Computed values

SrLaPdAu [Amm2]
functional: r2SCAN
principal component of the electric field gradient at the strontium site: -2.18 ×10²¹ V/m²
Sr-site field-gradient asymmetry parameter: 0.05
magnitude of e²qQ/h at the Sr site: 16.1 MHz
highest NQR transition frequency for Sr: 2.68 MHz
principal component of the electric field gradient at the lanthanum site: -3.03 ×10²¹ V/m²
La-site field-gradient asymmetry parameter: 0.74

Ag2Ga6Mg [No. 191]
functional: r2SCAN
principal component of the electric field gradient at the gallium site: -3.23 ×10²¹ V/m²
Ga-site field-gradient asymmetry parameter: 0.35
magnitude of e²qQ/h at the Ga site: 13.3 MHz
highest NQR transition frequency for Ga: 6.81 MHz

ZnNiFeO(PO4)2 [Pnma]
functional: r²SCAN+U
principal component of the electric field gradient at the zinc site: 3.90 ×10²¹ V/m²
Zn-site field-gradient asymmetry parameter: 0.21
magnitude of e²qQ/h at the Zn site: 11.5 MHz
highest NQR transition frequency for Zn: 3.43 MHz
principal component of the electric field gradient at the nickel site: 3.23 ×10²¹ V/m²
Ni-site field-gradient asymmetry parameter: 0.51

NiSc [No. 62]
functional: r2SCAN
principal component of the electric field gradient at the scandium site: -2.29 ×10²¹ V/m²
Sc-site field-gradient asymmetry parameter: 0.86
magnitude of e²qQ/h at the Sc site: 12.2 MHz
highest NQR transition frequency for Sc: 2.41 MHz
principal component of the electric field gradient at the nickel site: -4.29 ×10²¹ V/m²
Ni-site field-gradient asymmetry parameter: 0.22

CuIn3Y2 [No. 156]
functional: r2SCAN
principal component of the electric field gradient at the copper site: 0.74 ×10²¹ V/m²
Cu-site field-gradient asymmetry parameter: 0.00
magnitude of e²qQ/h at the Cu site: 3.95 MHz
highest NQR transition frequency for Cu: 1.97 MHz

AlScZn11 [No. 12]
functional: r2SCAN
principal component of the electric field gradient at the scandium site: 0.46 ×10²¹ V/m²
Sc-site field-gradient asymmetry parameter: 0.01
magnitude of e²qQ/h at the Sc site: 2.46 MHz
highest NQR transition frequency for Sc: 0.526 MHz
principal component of the electric field gradient at the aluminum site: -0.46 ×10²¹ V/m²
Al-site field-gradient asymmetry parameter: 0.20

Cl8GaTl5 [No. 216]
functional: r²SCAN+rVV10
principal component of the electric field gradient at the gallium site: 0.00 ×10²¹ V/m²

AgH3K2 [No. 64]
functional: r2SCAN
principal component of the electric field gradient at the silver site: 5.50 ×10²¹ V/m²
Ag-site field-gradient asymmetry parameter: 0.83

Na2O6PuSc [No. 148]
functional: r²SCAN+U
principal component of the electric field gradient at the sodium site: 1.15 ×10²¹ V/m²
Na-site field-gradient asymmetry parameter: 0.00
magnitude of e²qQ/h at the Na site: 2.89 MHz
highest NQR transition frequency for Na: 1.44 MHz
principal component of the electric field gradient at the scandium site: 0.58 ×10²¹ V/m²
Sc-site field-gradient asymmetry parameter: 0.01

FrLiCdSe2 [I-4m2]
functional: r²SCAN+rVV10
principal component of the electric field gradient at the francium site: -4.22 ×10²¹ V/m²
Fr-site field-gradient asymmetry parameter: 0.00
principal component of the electric field gradient at the lithium site: -0.025 ×10²¹ V/m²
Li-site field-gradient asymmetry parameter: 0.00
magnitude of e²qQ/h at the Li site: 0.024 MHz
highest NQR transition frequency for Li: 0.012 MHz

Ag2CaGaZn [No. 44]
functional: r2SCAN
principal component of the electric field gradient at the calcium site: 1.15 ×10²¹ V/m²
Ca-site field-gradient asymmetry parameter: 0.92
magnitude of e²qQ/h at the Ca site: 1.13 MHz
highest NQR transition frequency for Ca: 0.220 MHz
principal component of the electric field gradient at the zinc site: 2.46 ×10²¹ V/m²
Zn-site field-gradient asymmetry parameter: 0.98

Ag2CsS4Ta [No. 40]
functional: r²SCAN+rVV10
principal component of the electric field gradient at the cesium site: -4.55 ×10²¹ V/m²
Cs-site field-gradient asymmetry parameter: 0.44
magnitude of e²qQ/h at the Cs site: 0.377 MHz
highest NQR transition frequency for Cs: 0.079 MHz
principal component of the electric field gradient at the tantalum site: -3.46 ×10²¹ V/m²
Ta-site field-gradient asymmetry parameter: 0.26